(11-20) KFrCl2 surface (space group No. 166), 9.3 Å thick film / HSE12s+SOC / calculated electronic band gap 5.3 eV
Pt2LaMg2 (space group No. 139) / SevenNet-l3i5 (machine-learned potential) / G_Hill 16.85 GPa / E_VRH 47.30 GPa / single-crystal elastic constant C11 93.27 GPa / single-crystal elastic constant C12 75.14 GPa / single-crystal elastic constant C13 64.95 GPa / single-crystal elastic constant C33 148.7 GPa
(0001) HfCu2P2 surface (space group No. 164), 12.1 Å thick film / r2SCAN meta-GGA (remark: doubtful) / work function Φ 4.4 eV
Hf2MoRu (space group P4/mmm), (110) surface, 6.8 Å film / HSE06 hybrid DFT / calculated electronic band gap 0.0 eV